crystal & symmetry & method & formation enthalpy [eV/atom] \\
\hline
Lu2Ru3Cd & P6_3/mmc & r2SCAN & -0.2 \\